First-principles data

Calculations on gaseous MnO2 (name: manganese dioxide) with r2SCAN-D4//ωB97X-D3(BJ) (remark: not checked against measurements; the double hybrid and the other functionals disagree) yield an anion VDE of 2.31 eV.

With ωB97M-V//ωB97X-D3(BJ), we obtain for gaseous NFCl2 (name: dichlorofluoroamine) (remark: not checked against measurements; spin-contaminated; not a one-electron transition, so may not be a spectrum's first strong band) a VDE of the anion (dissociated into weakly bound fragments) of 3.66 eV.

With ωB97M-V//ωB97X-D3(BJ), we obtain for gaseous CH2ClCH2Cl (name: 1,2-dichloroethane) (remark: not checked against measurements; spin-contaminated) a VDE of the anion (dissociated into weakly bound fragments) of 3.46 eV.

Calculations on gaseous IrCl2(OH) (name: dichloro(hydroxo)iridium) with ωB97M-V//ωB97X-D3(BJ) (remark: not checked against measurements) yield an anion VDE of 3.30 eV.

With B2GP-PLYP-D3(BJ)//ωB97X-D3(BJ), we obtain for gaseous RuOCl (name: chlorooxoruthenium) (remark: not checked against measurements; spin-contaminated) an anion VDE of 3.59 eV.

Calculations on gaseous MoO2I2 (name: diiododioxomolybdenum) with ωB97M-V//ωB97X-D3(BJ) (remark: not checked against measurements; unsure, as CCSD(T) disagrees; probably a little low, as the bonds to iodine come out too short) yield an anion VDE of 3.39 eV.

With CCSD(T)//ωB97X-D3(BJ), we obtain for gaseous CFCl2I (name: dichlorofluoroiodomethane) (remark: not checked against measurements; spin-contaminated) an anion VDE of 2.61 eV.

Calculations on gaseous Mo(NtBu)(NH2)2 (name: diamido(tert-butylimido)molybdenum) with r2SCAN-D4//ωB97X-D3(BJ) (remark: not checked against measurements) yield an anion VDE of 0.64 eV.

With B2GP-PLYP-D3(BJ)//ωB97X-D3(BJ), we obtain for gaseous Co(SiH3)(CO) (name: carbonyl(silyl)cobalt) (remark: not checked against measurements; the double hybrid and the other functionals disagree) an anion VDE of 1.07 eV.

With ωB97M-V//ωB97X-D3(BJ), we obtain for gaseous N2H (name: diazenyl radical) (remark: not checked against measurements) a VDE of the anion (dissociated into weakly bound fragments) of 0.82 eV.

With CCSD(T)//ωB97X-D3(BJ), we obtain for gaseous MoCpH (name: (cyclopentadienyl)hydridomolybdenum) (remark: not checked against measurements) an anion VDE of 1.21 eV.

Calculations on gaseous nPr (name: propyl radical) with B2GP-PLYP-D3(BJ)//ωB97X-D3(BJ) (remark: not checked against measurements; the ion is at best metastable) yield an anion VDE of 0.21 eV.